## Ca2Rh6B [Fm-3m]
PBEsol results
shear modulus: 71 GPa
elastic modulus (E): 188 GPa

## Y2RuIr(111) slab [Fm-3m]
r2SCAN results
WF: 3.41 eV

## InSn2Bi [I-42d]
r²SCAN+rVV10 results
formation enthalpy: 0.08 eV per atom

## Sc6Ge7Br [Cmcm]
r²SCAN+rVV10 results
bulk elastic modulus: 71 GPa

## TlDyS2 [R-3m], start: r²SCAN
G₀W₀@r²SCAN results
remark: 4f levels left out
lowest direct Eg^QP (G0W0 from r2SCAN): 3.70 eV
ΔEg (direct minus fundamental, G0W0 from r²SCAN): 1.14 eV

## Sm2HfN3 [Fddd]
r2SCAN results
formation enthalpy: -1.83 eV per atom

## MgSc2O4 [Fd-3m]
HSE06 results
volume per atom: 11.9 Å^3/atom

## Hf2CS2 [P-3m1]
r2SCAN results
density: 7.74 g/cm³
E_hull (compound itself excluded from the hull): 111 meV/atom
atomisation energy per atom: 6.69 eV per atom
Fermi-level density of states: 0.14 per eV per atom

## Cd16S15 [I-43m]
r²SCAN+rVV10 results
magnetic moment: 0.00 μB per atom

## Ti3Si2 [P6_3/mmc]
PBEsol, harmonic results
lowest non-acoustic phonon frequency at Γ using the PBEsol functional (negative values denote imaginary modes): 99 cm⁻¹
PBEsol maximum zone-center phonon frequency without the nonanalytic term: 479 cm⁻¹
lowest phonon frequency at cell-doubling q-points (PBEsol, negative if imaginary): 63 cm⁻¹
largest imaginary phonon frequency from PBEsol (shown as negative, 0 if none): 0 cm⁻¹
maximum phonon frequency (PBEsol): 479 cm⁻¹
average phonon wavenumber in GGA-PBEsol: 267 cm⁻¹

## Y26Ni4Co9PdSi13I25 [R3]
r2SCAN results
shear modulus: 13 GPa
elastic modulus (E): 33 GPa

## Ni2Mn2Th5N9(114) slab [I4/mmm]
r²SCAN+rVV10 results
E_surf: 1.68 J/m2

## Sr4GeSi3O8(OH)8 [P2]
r2SCAN results
electronic part of the relative permittivity at the r²SCAN level: 2.75

## AgIn31Sn8S32 [R3]
HSEsol results
calculated smallest direct band-gap energy Eg,dir: 1.53 eV
calculated band gap with SOC: 1.48 eV
density: 4.94 g/cm³
E_hull (compound itself excluded from the hull): 27 meV/atom

## Ti4MoSe4 [I4/m]
r2SCAN results
magnetic moment: 0.00 μB per atom

## AgTiRuO6 [Cmmm]
r2SCAN results
formation enthalpy: -1.47 eV per atom

## LiZn2InTe4 [I-42m]
r²SCAN+rVV10 results
calculated energy band gap: 1.84 eV

## Pt2Ga(110) slab [Fm-3m]
r2SCAN results
E_surf: 1.63 J/m2

## Na7BiS2 [I4_1md]
r²SCAN+rVV10 results
volume per atom: 24.7 Å^3/atom

## RuTeSe(111) slab [Pbca]
r2SCAN results
E_surf: 1.07 J/m2

## GaSnSbO6 [Cmmm]
r2SCAN results
bulk elastic modulus: 211 GPa

## Y3Zr2PbSn2 [Cmcm]
r2SCAN results
density: 7.09 g/cm³
E_hull (compound itself excluded from the hull): 22 meV/atom
atomisation energy per atom: 4.85 eV per atom
Fermi-level density of states: 0.65 per eV per atom

## B15PN16 [C2]
HSE06+D3 results
calculated energy band gap: 3.68 eV

## Ge5Si3 [P-43m]
r²SCANh results
magnetic moment: 0.00 μB per atom